Computed values

We ran r²SCAN on V2Pd2C (space group R-3m, No. 166) and found that its D(E) averaged from about 0.4 eV below to about 0.4 eV above EF is 0.857 states/eV per atom. We ran r²SCAN on NdScO4 (space group Cm, No. 8) and found that its maximum spin magnetic moment on a single atom is 2.873 Bohr magnetons and its ScO2–NdO2 mixing energy (C2/m endmembers as reference) is 73.25 meV per atom. When Ge incorporated on the Ga sublattice (Ge_Ga) (site 2 of 2) in ScGa2N3 (space group Cmc21, No. 36) (on 1 of 8 sublattice sites) is calculated with HSE06, the theoretical width of the largest electronic gap close to EF is 3.397 eV and the theoretical energy gap between occupied and unoccupied states is 0.000 eV. When Hf substituting for Sc in Sc2MoAl3 (space group R-3m) (1 in 16) is calculated with GAM (remark: doubtful: it includes the strain energy of another functional's geometry), the substitutional energy is -0.37 eV. We ran r²SCAN on Pd2Cu2In (space group C2/m) and found that its D(E) averaged from about 0.4 eV below to about 0.4 eV above EF is 0.346 states/eV per atom. We ran rev-vdW-DF2 on In3Se (space group R-3m, No. 166) and found that its theoretical energy gap is 0.00 eV. When Co incorporated on the Ni sublattice (Co_Ni) (next to 3 Fe and 9 Ni) in FeNi4 (space group R-3m, No. 166) (on 1 of 28 sublattice sites) is calculated with r²SCAN, the length of lattice vector a is 2.479 Å, the c lattice constant is 30.41 Å, the average nearest-neighbor distance at the 12-coordinate dopant site is 2.482 Å and the atomic volume change ΔΩ/Ω0 is 0.074 %. We ran HSE06 on Co2WGe2 (space group Fmmm, No. 69) and found that its bulk modulus K is 223 GPa.